Task: estimate the MACE-MPA-0 (machine-learned potential) result for LiScIrSb (space group F-43m) (remark: without LO-TO splitting).
Answer: highest Γ-point phonon frequency 330 cm-1

Q: What does r2SCAN give for chalcopyrite MgP2Sn (+3.6% uniaxial strain parallel to [110]) (remark: without LO-TO splitting)?
A: The highest Γ-point phonon frequency is 354 cm-1.